DFT results

DFT-r2SCAN gives rhombohedral K2HfTe3O12 (R-3m) a K 3p orbital occupancy per atom of 6.0, an occupied K 3p band center relative to the valence band maximum of -11.66 eV, a Hf 5d orbital occupancy per atom of 1.7, an occupied Hf 5d band center relative to the valence band maximum of -3.12 eV, a Te 5s orbital occupancy per atom of 0.6 and an occupied Te 5s band center relative to the valence band maximum of -9.71 eV. DFT-r2SCAN predicts that Cu2ZrSn2S5 (C2/m) has a B/G of 1.53, a longitudinal sound velocity v_L of 3.98 km/s, a transverse wave speed c_T of 2.35 km/s, a mean sound velocity v_m of 2.61 km/s, a T_D of 283 K and a minimum lattice thermal conductivity of 0.64 W/mK. r2SCAN+rVV10 shifted to the HSE06 gap gives monoclinic NaPaBr4 (C2/m) a calculated excess of the optical onset over the energy gap of 0.02 eV, a direct absorption onset at α = 10 μm⁻¹ of 1.67 eV, an α_dir(589 nm) of 0.58 per μm and an ideal solar cell efficiency for a 0.5 μm thick absorber with direct absorption only of 29.8 %. DFT-r2SCAN gives CaCuScS3 (Cmcm) (remark: elastically unstable) a ρ_calc of 3.58 g/cc. r2SCAN+rVV10 shifted to the HSE06 gap predicts that orthorhombic Ra2NpS4 (Pbam) has an index of refraction along a at a wavelength of 589 nm of 2.30, a RI at 589 nm (along b) of 2.32 and a c-axis refractive index at 589 nm of 2.44. DFT-HSE06 predicts that triclinic Cd3(AsO4)2 (P-1) has a calculated band gap of 3.32 eV. DFT-r2SCAN predicts that orthorhombic Sr3Pd5Al6 (Pmmn) has a ρ × λ (worst axis) of 48.1 ×10⁻¹⁶ Ω m². DFT-r2SCAN predicts that monoclinic BaFeN3 (C2/m) has a second-order elastic constant C44 of 8.8 GPa, a second-order elastic constant C55 of 16.9 GPa, a second-order elastic constant C66 of 6.1 GPa, a second-order elastic constant C15 of -2.7 GPa, a second-order elastic constant C25 of 3.0 GPa and a second-order elastic constant C35 of 10.4 GPa. r2SCAN+rVV10 shifted to the HSE06 gap predicts that rhombohedral Na3Ce3PaS8 (R-3m) has a n_⊥c (λ = 589 nm) of 2.21 and a c-axis refractive index at 589 nm of 2.17. r2SCAN shifted to the HSE06 gap gives triclinic Y4PdO7 (P-1) a principal refractive index at 589 nm (28° from b) of 2.00, a refractive index at 589 nm for light polarized at 24° to a of 2.16 and a RI at 589 nm (5° from the c axis) of 2.28. r2SCAN+rVV10 predicts that kagome CsTi3Bi5 has a formation enthalpy of -0.39 eV per atom. DFT-r2SCAN predicts that L11 NiCu has an incompressibility of 194 GPa. r2SCAN+rVV10 predicts that triclinic C10H10O5Pb (P-1) has a m_dh* of 2.4 m0, a valence-band effective DOS at 300 K of 9.2e+19 cm⁻³ and an energy separation between the two highest valence bands of 0.21 eV. DFT-r2SCAN predicts that 119Sn Mössbauer spectroscopy of orthorhombic Sc2Ni2Sn (Immm) has a Sn Mössbauer shift δ (w.r.t. CaSnO3 or SnO2) of 1.50 mm/s, an electric quadrupole splitting at the tin nucleus of -0.81 mm/s, a zz component of the Sn electric-field-gradient tensor in its principal axis system of 9.56 ×10²¹ V/m² and an EFG asymmetry parameter η at the Sn site of 0.40. r2SCAN+U shifted to the HSE06 gap predicts that BaLuFe4O7 (P21) has a RI at 589 nm (43° from the c axis) of 2.18, a refractive index at 589 nm for light polarized at 44° to a of 2.29 and a RI at 589 nm (along b) of 2.33. DFT-r2SCAN predicts that 119Sn Mössbauer spectroscopy of hexagonal Sc6GaSn2 (P-62m) has a Sn Mössbauer shift δ (w.r.t. CaSnO3 or SnO2) of 1.75 mm/s, an electric quadrupole splitting at the tin nucleus of -0.57 mm/s, a zz component of the Sn electric-field-gradient tensor in its principal axis system of 6.85 ×10²¹ V/m² and an EFG asymmetry parameter η at the Sn site of 0.00. DFT-r2SCAN predicts that BaNi9As5 (P63/mmc) has a mean Bader charge on barium atoms of 1.35 e, a mean Bader charge on nickel atoms of 0.03 e and a mean Bader charge on arsenic atoms of -0.32 e. DFT-r2SCAN gives rhombohedral Y8P3SeS4 (R-3m) an ε_2^inter(0.5 eV) of 41, an ε_2^inter(0.75 eV) of 14, an ε_2^inter(1 eV) of 5.5, an ε_2^inter(1.25 eV) of 2.5, an ε_2^inter(1.5 eV) of 1.5 and an ε_2^inter(2 eV) of 0.94. DFT-r2SCAN predicts that hexagonal SrMgSn (P6_3mc) has a NN Mg–Sn separation of 2.95 angstrom and a NN Sr–Sn separation of 3.38 angstrom. r2SCAN+rVV10 gives rhombohedral CsAg2YBr6 (R3) a zz component of the Cs electric-field-gradient tensor in its principal axis system of 6.17 ×10²¹ V/m², an EFG asymmetry parameter η at the Cs site of 0.00, a Cs NQCC (absolute value) of 0.512 MHz, a highest Cs NQR frequency of 0.110 MHz, a zz component of the Y electric-field-gradient tensor in its principal axis system of -0.94 ×10²¹ V/m² and an EFG asymmetry parameter η at the Y site of 0.00. DFT-r2SCAN predicts that cubic HfMoZn4 (F-43m) has a d_NN(Zn–Zn) of 2.49 angstrom, a NN Hf–Zn separation of 2.93 angstrom and a NN Mo–Zn separation of 2.93 angstrom. DFT-r2SCAN predicts that rhombohedral Sc4RhCu2Zn (R-3m) has a calculated band gap of 0.00 eV. DFT-r2SCAN predicts that monoclinic Ca2Y3Pt2 (C2/m) has an ε_2^inter(0.5 eV) of 63, an ε_2^inter(0.75 eV) of 46, an ε_2^inter(1 eV) of 34, an ε_2^inter(1.25 eV) of 24, an ε_2^inter(1.5 eV) of 21 and an ε_2^inter(2 eV) of 14. DFT-r2SCAN predicts that Na4Mn3USe8 (R-3m) has a Mn-projected spin moment magnitude from a calculation with spin-orbit coupling of 4.29 μB and a U-projected spin moment magnitude from a calculation with spin-orbit coupling of 0.98 μB.